Calculated properties

Q: What does r2SCAN give for SrLaSi2 (Pmc21)?
A: The cell volume per atom is 26.5 A^3/atom.

Q: What does HSE06 give for Cu3P2 (P-4m2)?
A: The E_form is 0.12 eV atom⁻¹.